AM05 gives Ti₃Mo₅ (space group #5) a density of states within about 0.2 eV of the Fermi level of 0.934 states/eV per atom.
LDA+U gives ZrSn₂O₆ (space group #162) an elastic constant C13 of 149.0 GPa, an elastic constant C33 of 212.4 GPa, an elastic constant C44 of 130.5 GPa, a Poisson's ratio (Hill average) of 0.294, a longitudinal speed of sound in a polycrystal of 7.008 km/s and a transverse speed of sound in a polycrystal of 3.783 km/s.
HSE06 gives ordered GeS₀.₇₅Se₀.₇₅Te₀.₅ (space group #156) (at the lattice parameters of Sn₄S₃Se₃Te₂) a theoretical band gap of 0.00 eV.
LDA predicts that In₂Al₃N₂Sb₃ (space group #160) has an energy of formation of 0.01 eV/atom.
MS-PBEl gives PtAu₂Cu (space group #65) a volume of 15.2 Å³/atom.
r2SCAN predicts that LiNbCu₄ (space group #216) has a theoretical band gap of 0.00 eV.
HSE06 gives Hf₄IrAu (space group #123) (ε_[001] = +3%, uniaxial) a lowest optical phonon at the zone centre (negative if imaginary) of 62.43 cm⁻¹.
DD-RSH-CAM predicts that AgScGeO₄ (space group #82) (at the lattice parameters of AgAlGeO₄) has a theoretical band gap of 5.23 eV.
PET-OMat-S (machine-learned potential) predicts that Sc3BiSbTe (space group C2/c) has a bulk modulus of 59 GPa.
PBEsol gives LaYO3 (space group P3m1) (3 + 3 superlattice) a volume of 14.6 Å³/atom.
r²SCAN+D3(BJ)-ATM predicts that LiVS₃ (space group #8) has a volume of 21.7 Å³/atom.
PET-OMAD-S+D3(BJ) (machine-learned potential) predicts that ZrTiSnS₆ (space group #156) (ε_[112̄0] = -2%, uniaxial) has an energy relative to the unstrained cell of 3.178 meV/atom and a uniaxial stress, positive in tension of -2.655 GPa.
PBEsol gives ordered K₀.₅Rb₀.₅GaF₃ (space group #1) a transverse speed of sound in a polycrystal of 1.667 km/s and an elastic Debye temperature of 210.2 K.
r²SCAN+D3(BJ) gives Be₂PdO₄ (space group #65) a theoretical band gap of 2.15 eV.
r2SCAN gives InAl₂N₃ (space group #156) (at 3 GPa) a change in volume of -1.598 %.
r2SCAN predicts that CaZn₃Te₄ (space group #6) (remark: doubtful) has a hole mass (harmonic mean over directions) of 0.403 m_e.